compound	case	functional	remark	result
5-atom Sn cluster on the Pt(111) surface	best structure from the search, no reaction with the substrate	RPBE	the same calculation in r2SCAN+rVV10 missed its lab check	island binding energy per atom with respect to well-separated adatoms (> 0 if bound) -0.31 eV; energy required to detach a single atom from the cluster onto the bare surface as an isolated adatom -0.49 eV; average binding energy per atom of the supported cluster, free-atom reference (positive = bound) 4.21 eV; fragmentation energy, N → 3 + 2 atoms, both fragments adsorbed -0.72 eV
Nb_6 cluster supported on a MoSe2 monolayer	best structure from the search, no reaction with the substrate	rev-vdW-DF2	the same calculation in r2SCAN+rVV10 missed its lab check	island binding energy per atom with respect to well-separated adatoms (> 0 if bound) 2.63 eV; energy required to detach a single atom from the cluster onto the bare surface as an isolated adatom 3.49 eV; E/atom above the bulk metal 2.27 eV; fragmentation energy, N → 3 + 3 atoms, both fragments adsorbed 4.33 eV
a 5-atom Bi cluster on a free monolayer of MoS2, with one top S in 16 missing	lowest form found, unreacted with the surface	r2SCAN+rVV10	this method missed its lab check; each separated part has a vacancy of its own	island binding energy per atom with respect to well-separated adatoms (> 0 if bound) -0.61 eV; energy required to detach a single atom from the cluster onto the bare surface as an isolated adatom -0.41 eV; fragmentation energy, N → 3 + 2 atoms, both fragments adsorbed 1.60 eV
a 2-atom Zn cluster on Cu(100)	lowest form found, unreacted with the surface	r2SCAN+rVV10	this method missed its lab check	island binding energy per atom with respect to well-separated adatoms (> 0 if bound) 0.08 eV; energy required to detach a single atom from the cluster onto the bare surface as an isolated adatom 0.17 eV; E/atom above the bulk metal -0.12 eV; average binding energy per atom of the supported cluster, free-atom reference (positive = bound) 1.80 eV
a 3-atom Re cluster on θ-TaN(0001), with a full layer of NH in the places of the next N	lowest form found, unreacted with the surface	DFT (PBEsol)	the same calculation in r2SCAN+rVV10 missed its lab check; a much lower form may have been missed; rests on an intact structure that is metastable against reacting with the surface; an idealized termination	island binding energy per atom with respect to well-separated adatoms (> 0 if bound) 1.39 eV; energy required to detach a single atom from the cluster onto the bare surface as an isolated adatom 2.98 eV; E/atom above the bulk metal 3.32 eV; average binding energy per atom of the supported cluster, free-atom reference (positive = bound) 5.46 eV
4-atom Sb cluster on the Co(0001) surface	best structure from the search, no reaction with the substrate	RPBE	the same calculation in r2SCAN+rVV10 missed its lab check; a larger cell may hold a lower, longer shape	island binding energy per atom with respect to well-separated adatoms (> 0 if bound) 0.11 eV; energy required to detach a single atom from the cluster onto the bare surface as an isolated adatom 0.11 eV; average binding energy per atom of the supported cluster, free-atom reference (positive = bound) 3.38 eV; fragmentation energy, N → 2 + 2 atoms, both fragments adsorbed 0.04 eV
Sb_3 on ML 1T-HfS2	best structure from the search, no reaction with the substrate	DFT (PBEsol)	the same calculation in r2SCAN+rVV10 missed its lab check	island binding energy per atom with respect to well-separated adatoms (> 0 if bound) 1.43 eV; energy required to detach a single atom from the cluster onto the bare surface as an isolated adatom 2.54 eV; average binding energy per atom of the supported cluster, free-atom reference (positive = bound) 2.44 eV
a 3-atom Sn cluster on bare C54-TiSi2(001)	lowest form found, unreacted with the surface	r2SCAN+rVV10	this method missed its lab check; rests on an intact structure that is metastable against reacting with the surface; the thin slab distorts; the surface is metastable, as it has a lower form	island binding energy per atom with respect to well-separated adatoms (> 0 if bound) -0.15 eV; energy required to detach a single atom from the cluster onto the bare surface as an isolated adatom -0.28 eV; average binding energy per atom of the supported cluster, free-atom reference (positive = bound) 3.96 eV
4-atom Pd cluster on the Al(111) surface	best structure from the search, no reaction with the substrate	r2SCAN+rVV10	this method missed its lab check; a larger cell may hold a lower, longer shape; rests on an intact structure that is metastable against reacting with the surface	island binding energy per atom with respect to well-separated adatoms (> 0 if bound) 0.19 eV; energy required to detach a single atom from the cluster onto the bare surface as an isolated adatom 0.29 eV; average binding energy per atom of the supported cluster, free-atom reference (positive = bound) 4.78 eV; fragmentation energy, N → 2 + 2 atoms, both fragments adsorbed 0.41 eV
Ag_5/RuAl(110) (clean surface)	best structure from the search, no reaction with the substrate	DFT (PBEsol)	the same calculation in r2SCAN+rVV10 missed its lab check	island binding energy per atom with respect to well-separated adatoms (> 0 if bound) 0.27 eV; energy required to detach a single atom from the cluster onto the bare surface as an isolated adatom 0.42 eV; E/atom above the bulk metal 0.02 eV; average binding energy per atom of the supported cluster, free-atom reference (positive = bound) 3.06 eV; fragmentation energy, N → 3 + 2 atoms, both fragments adsorbed 0.58 eV
Nb_3/RuO2(110) (clean surface)	energetically lowest form found, including reactive binding to the surface	r2SCAN+rVV10	this method missed its lab check; it reacts with the surface, and a lower structure may well be missing; the slab's magnetism may be an artefact	island binding energy per atom with respect to well-separated adatoms (> 0 if bound) -0.69 eV; E/atom above the bulk metal -2.63 eV; average binding energy per atom of the supported cluster, free-atom reference (positive = bound) 9.39 eV
Bi_3/TaC(100) (clean surface)	best structure from the search, no reaction with the substrate	r2SCAN+rVV10	this method missed its lab check	island binding energy per atom with respect to well-separated adatoms (> 0 if bound) -0.24 eV; energy required to detach a single atom from the cluster onto the bare surface as an isolated adatom -0.39 eV; average binding energy per atom of the supported cluster, free-atom reference (positive = bound) 2.68 eV
Re_6/hydroxylated α-Al2O3(0001) with 15.3 μ-OH per nm²	best structure from the search, no reaction with the substrate	HSE06+D3(BJ)//r2SCAN+rVV10	the same calculation in r2SCAN+rVV10 missed its lab check; rests on an intact structure that is metastable against reacting with the surface	island binding energy per atom with respect to well-separated adatoms (> 0 if bound) 3.20 eV; average binding energy per atom of the supported cluster, free-atom reference (positive = bound) 4.02 eV; fragmentation energy, N → 4 + 2 atoms, both fragments adsorbed 7.04 eV
Fe_6/GaN(10-10) (clean surface)	best structure from the search, no reaction with the substrate	r2SCAN+rVV10	this method missed its lab check; the intact adatom is only metastable; a larger cell may hold a lower, longer shape; the flat form isn't level	island binding energy per atom with respect to well-separated adatoms (> 0 if bound) 0.70 eV; energy required to detach a single atom from the cluster onto the bare surface as an isolated adatom 0.67 eV
a 5-atom In cluster on bare Si(100), with buckled dimers (p(2×2))	lowest form found, unreacted with the surface	rev-vdW-DF2	the same calculation in r2SCAN+rVV10 missed its lab check; the flat form isn't level	island binding energy per atom with respect to well-separated adatoms (> 0 if bound) 0.24 eV; energy required to detach a single atom from the cluster onto the bare surface as an isolated adatom 0.50 eV; average binding energy per atom of the supported cluster, free-atom reference (positive = bound) 2.83 eV; fragmentation energy, N → 3 + 2 atoms, both fragments adsorbed 0.45 eV